Calculated properties

r²SCAN run on 4H-Ag (space group P63/mmc), started as P63/mmc (remark: doubtful: it includes the strain energy of another functional's geometry) finished: structural energy difference ΔE relative to the fcc phase = 3.60 meV per atom
CHGNet 0.3.0 (machine-learned potential) run on hexagonal close-packed Pt finished: structural energy difference ΔE relative to the fcc phase = 4.28 meV per atom
AM05 run on body-centered cubic Ir (remark: doubtful: it includes the strain energy of another functional's geometry) finished: structural energy difference ΔE relative to the fcc phase = 696.0 meV per atom
GGA-PBEsol run on Th (space group #225), I4/mmm before relaxation (remark: doubtful) finished: structural energy difference ΔE relative to the fcc phase = -19.45 meV per atom